Calculated properties

* tetragonal PdAgCsF4 (I-4m2, no. 119): r2SCAN+rVV10 density 4.71 g/cm³, cohesive energy 3.43 eV/atom
* tetragonal Mg2Sm3N5S2 (P4mm, no. 99): r2SCAN+rVV10 energy above competing phases 38 meV/atom
* LiGdF4 (I41/a): DFT-r2SCAN magnetic moment 0.0 μB per atom
* orthorhombic GaNiV2 (Ama2, no. 40): DFT-r2SCAN magnetic moment 0.0 μB per atom
* tetragonal Sn2Au2Sr (I4/mmm, no. 139): DFT-r2SCAN formation energy -0.5 eV per atom
* BaMgZnP2 (P-3m1): DFT-r2SCAN volume 24 Å³ per atom
* orthorhombic Ni2ThSi (Pmma, no. 51): DFT-r2SCAN formation energy -0.6 eV per atom
* tetragonal MoO5P (P4/n, no. 85): r2SCAN+U formation energy -2.3 eV per atom